Computed values

C6H14N4 [C2/c] / r2SCAN+rVV10 / electrons per atom (filled shells, C 2p) 2.9 / band centre from the valence band top (filled shells, C 2p) -6.52 eV / electrons per atom (filled shells, H 1s) 0.7 / band centre from the valence band top (filled shells, H 1s) -6.43 eV / electrons per atom (filled shells, N 2p) 3.2 / band centre from the valence band top (filled shells, N 2p) -4.80 eV
La3Ni2Zn2Si4 [Immm] / r2SCAN meta-GGA / electrons per atom (filled shells, Zn 3d) 9.9 / band centre from the Fermi level (filled shells, Zn 3d) -7.65 eV / electrons per atom (filled shells, Si 3p) 3.2 / band centre from the Fermi level (filled shells, Si 3p) -2.94 eV